Simulation summary

compound & system & method & remark & mean radius R1 of the first coordination shell of F [angstrom] & minimum nearest-neighbour distance of F [angstrom] & largest distance from F to a nearest neighbor [angstrom] & displacement of the F atom from its ideal lattice site [angstrom] & total magnetization per dopant atom [μ_B] & mean radius R1 of the replaced atom's first coordination shell in the dopant-free host [angstrom] \\
\hline
F-substituted 2H-MoTe2 (P63/mmc, 1% of Te replaced, N_F = 2.6×10²⁰ cm⁻³) & bulk layered crystal, periodic array of neutral dopants, at the undoped r2SCAN+rVV10 lattice, site symmetry m & r²SCAN+rVV10 & not checked against measurements; another form is close in energy, and other methods may prefer it & 2.388 & 2.176 & 2.812 & 0.69 & 1 & 2.722 \\